Calculated properties

According to CCSD(T)//ωB97X-D3(BJ), the gas-phase dissociative ionization e⁻ + SiF2(NMe2) → SiF2 + NMe2⁺ + 2 e⁻ (remark: not checked against measurements; a ground state's spin is unsure; the ion is taken intact, though it has a lower isomer) has a minimum energy thermochemically required for the reaction at 0 K of 11.00 eV.

According to HSE06 hybrid DFT, a Si atom (bonded to 2 O at 1.62 to 1.65 Å and 2 Si at 2.38 to 2.40 Å; 0.3 Å into the Si from the Si/SiO2 interface at the channel's lower face) in a stack of HfO2/SiO2 bilayer on (001) silicon (remark: one small model of the interface) has a silicon partial atomic charge (IAO scheme, ground state) of 1.08 e.

At the r2SCAN+rVV10 level, antipolar orthorhombic Pbca HfO2 with an aluminum cation fraction of 6.25% and a compensating oxygen-vacancy concentration of 1.56% of O sites (on a (001) polar-phase template at +2% epitaxial strain, in its own energetically favored orientation, one Hf30Al2O63 quasirandom configuration) shows an Al effective coordination number of 5.0, an average length of bonds to Al of 1.931 Å, a Hf effective coordination number of 6.7, an average length of bonds to Hf of 2.140 Å, an O effective coordination number of 3.3 and an average length of bonds to O of 2.124 Å.

According to scalar-relativistic MP2, a free pair of neutral helium and scandium atoms (lowest-lying state found, measured from the free-atom dissociation limit) (remark: not checked against measurements) has an interaction potential at an internuclear distance of 0.25 Å of 700.6 eV, an interaction potential at an internuclear distance of 0.3 Å of 480.0 eV, an interaction potential at an internuclear distance of 0.35 Å of 336.4 eV, an interaction potential at an internuclear distance of 0.4 Å of 240.8 eV, an interaction potential at an internuclear distance of 0.45 Å of 176.2 eV and an interaction potential at an internuclear distance of 0.5 Å of 132.0 eV.

According to r2SCAN-D4//ωB97X-D3(BJ), the reaction Rh(NH2)2(g) + e⁻ → Rh(NH2)(g) + NH2⁻(g) (remark: not checked against measurements) has a minimum energy thermochemically required for the reaction at 0 K of 2.37 eV.

At the r2SCAN+rVV10//rev-vdW-DF2 level, solid In2(C2H6NO)2(Me)4 (C2H6NO has SMILES CN(C)[O-]) (molecular solid in P21/c, primitive cell of 2 formula units, assumed to pack like the corresponding gallium compound) (remark: the same calculation in rev-vdW-DF2 missed its lab check on differences between like compounds; melting and decomposition are ignored; the real compound may be bridged, and far less volatile) shows a log₁₀(P_sat/Pa) at 25 °C of -2.1, a log₁₀(P_sat/Pa) at 75 °C of 0.7, a log₁₀(P_sat/Pa) at 125 °C of 2.7 and a temperature giving 1 Torr saturation vapor pressure over the solid of 382 K.

At the HSEsol level, a substitutional Cr impurity at the Ga site in hexagonal gallium nitride (ground-state configuration in each charge state) (remark: not checked against measurements) shows a (0/-) level relative to the valence band maximum of 3.08 eV, a d(ET − EV)/dp, 0/-1 level of 18 meV/GPa and a d(EC − ET)/dp, 0/-1 level of 19 meV/GPa.

According to r2SCAN+rVV10, 1,4-di-tert-butyl-1,4-diazabutadiene adsorbed on α-cristobalite SiO2(101) with 4.9 single silanols per nm² (molecularly adsorbed at 0.61 per nm²) has a length of the shortest O-H···N H-bond, measured from the surface H atom to the acceptor of 1.58 Å and a largest change in C–N bond distance upon adsorption of 0.012 Å.

According to r2SCAN with half a core hole, an O atom (neighbours In at 2.10 Å (which has 5 O), In at 2.18 Å (5 O), In at 2.18 Å (5 O), In at 2.52 Å (6 O)) in amorphous In-Ga-Zn oxide (In:Ga:Zn = 10:1:1) (defect-free, quenched sample 3, 1 eV broadening, energy scale calibrated to ZnO's measured peak) (remark: not checked against measurements; a learned potential made the glass) has an O K-edge absorption cross section at the 1st of 3 peaks of 1.21 Mb, an O K-edge absorption cross section at the 2nd of 3 peaks of 0.95 Mb and a photoabsorption cross-section σ at the 3rd of 3 O K-edge peaks of 0.98 Mb.

According to scalar-relativistic Hartree-Fock, an isolated pair of neutral Ag and Te atoms (lowest electronic state found, head-on collision, by centre-of-mass energy) (remark: not checked against measurements) has a minimum internuclear distance at a collision energy of 1 eV of 2.142 Å, a minimum internuclear distance at a collision energy of 3 eV of 1.999 Å, a minimum internuclear distance at a collision energy of 10 eV of 1.766 Å, a minimum internuclear distance at a collision energy of 30 eV of 1.515 Å, a minimum internuclear distance at a collision energy of 100 eV of 1.236 Å and a minimum internuclear distance at a collision energy of 300 eV of 0.989 Å.

According to ωB97M-V/SMD//B3LYP-D4, Ge–H oxidation in GeH(SiH3)F–H (SiGe model cluster) by HO2⁻(aq) (stepwise oxidative pathway, 1 M etchant, 3 added explicit waters) (remark: this method missed its lab check) has a free energy of the pre-reaction complex with respect to the isolated reactants at 25 °C of 17.8 kJ mol⁻¹, a G(adduct intermediate) − G(separated reactants) at 25 °C of -19.2 kJ mol⁻¹ and a G(product complex) − G(separated reactants) at 25 °C of -388.5 kJ mol⁻¹.

According to HSE06 on r2SCAN+rVV10 geometries, a free-standing HfO2 slab (parent phase: monoclinic P21/c, orientation: (110), cation layers: 3) (without adsorbed species) (remark: not checked against measurements; it may have no barrier to the lower form; only metastable) has a specific surface energy (mean of both faces) of 1.85 J/m^2, a ΔE vs. bulk monoclinic (P21/c) of 1457.2 meV per cation and a magnitude of the vacuum-level step across the film of 0.12 eV.